DFT results

| Formula | Symmetry | Theory | Remark | Result |
|---|---|---|---|---|
| CdZn₇S₄Se₄ | P3m1 | r²SCAN | - | orientationally averaged effective hole mass (harmonic average) 0.487 m₀ |
| Fr2Tl2I3Br | Pm | GGA-PBEsol | doubtful | orientationally averaged effective hole mass (harmonic average) 0.976 m₀ |
| KRbBi₂S₄ | C2 | AM05 | - | orientationally averaged effective hole mass (harmonic average) 3.147 m₀ |
| Sn₂Pb₃S₃Se₂ | R-3m | HISS | doubtful | orientationally averaged effective hole mass (harmonic average) 0.097 m₀ |
| Cs₂Na₂Mg₄AsP₃ | I4mm | r²SCAN | - | orientationally averaged effective hole mass (harmonic average) 0.710 m₀; Γ-point frequency of the computational cell's topmost phonon branch 376.3 cm-1; CsNaMg₂P₂–CsNaMg₂As₂ mixing energy (P4mm endmembers as reference) -4.122 meV/atom |
| Ga₃SeS₂ | P-1 | HSE06+D3(BJ) | - | orientationally averaged effective hole mass (harmonic average) 0.372 m₀; Hill-averaged shear modulus GH 24.46 GPa; aggregate Young's modulus Y (VRH) 60.82 GPa; Γ-point frequency of the computational cell's topmost phonon branch 361.7 cm-1; GaS–GaSe mixing energy (R-3m endmembers as reference) 2.836 meV/atom; Poisson's ratio (Voigt–Reuss–Hill average) 0.243 |
| GaAl₂BN₄ | I-4 | r²SCAN | - | orientationally averaged effective hole mass (harmonic average) 0.633 m₀ |
| LaAuO | P4/nmm | mBEEF | - | orientationally averaged effective hole mass (harmonic average) 0.689 m₀ |
| LiTiPtAl | F-43m | GGA-PBEsol | doubtful | orientationally averaged effective hole mass (harmonic average) 1.144 m₀ |
| Ag₄Zn₂SnGeS₈ | P1 | BEEF-vdW | - | orientationally averaged effective hole mass (harmonic average) 0.426 m₀; Ag₂ZnSnS₄–Ag₂ZnGeS₄ mixing energy (Pc endmembers as reference) 2.141 meV/atom |
| Sc₃Y₂Al₂N₇ | R-3m | TASK | - | orientationally averaged effective hole mass (harmonic average) 0.460 m₀ |
| CsRbCa₂As₂ | P4mm | r²SCAN | - | orientationally averaged effective hole mass (harmonic average) 0.991 m₀ |
| MgCd2SbClI2 | Pm | EV93 | - | orientationally averaged effective hole mass (harmonic average) 0.352 m₀ |
| Li₂AlF₅ | P4/mmm | GGA-PBEsol | doubtful | orientationally averaged effective hole mass (harmonic average) 2.699 m₀ |
| In₂AlGaSe₄ | C2 | GGA-PBEsol | doubtful: the gap is so narrow that the bands may be inverted | orientationally averaged effective hole mass (harmonic average) 0.594 m₀ |
| SrSbAs₂ | C2/m | r²SCAN | doubtful: the gap is so narrow that the bands may be inverted | orientationally averaged effective hole mass (harmonic average) 0.415 m₀ |
| GaAl₃P₃Sb | Amm2 | r²SCAN | - | orientationally averaged effective hole mass (harmonic average) 0.216 m₀ |
| SrZrO₂Se | P4mm | TASK | doubtful | orientationally averaged effective hole mass (harmonic average) 1.047 m₀ |
| BeMg₂ZnTe₄ | P-42m | GGA-PBEsol | - | orientationally averaged effective hole mass (harmonic average) 0.357 m₀; Hill-averaged shear modulus GH 17.81 GPa; aggregate Young's modulus Y (VRH) 47.15 GPa; Γ-point frequency of the computational cell's topmost phonon branch 414.8 cm-1; BeZn₃Te₄–BeMg₃Te₄ mixing energy (P-43m endmembers as reference) 11.94 meV/atom; Poisson's ratio (Voigt–Reuss–Hill average) 0.324 |
| Ba2SrSc4O9 | R-3m | r²SCAN | - | orientationally averaged effective hole mass (harmonic average) 1.248 m₀; Γ-point frequency of the computational cell's topmost phonon branch 748.4 cm-1 |
| Li₂TeSeO₆F₂ | Cm | rVV10 | doubtful | orientationally averaged effective hole mass (harmonic average) 5.633 m₀ |
| YGe₂NbO₈ | I-4 | GGA-PBEsol | doubtful | orientationally averaged effective hole mass (harmonic average) 1.597 m₀ |
| Ba₂NiPdO₆ | P-3m1 | PBEsol+U | - | orientationally averaged effective hole mass (harmonic average) 1.945 m₀; Γ-point frequency of the computational cell's topmost phonon branch 613.5 cm-1 |
| K₄SSe | P4/mmm | mBEEF | doubtful | orientationally averaged effective hole mass (harmonic average) 3.592 m₀ |